Simulation summary

scandium bismuth sulfide (ScBiS2) (C2/c), -0.8% strain applied along the [010] axis by HSE06 -> computed bandgap energy 0.00 eV
lanthanum nickel aluminum germanide (LaNiAl4Ge2) (R-3m) by HISS+SOC -> computed bandgap energy 0.00 eV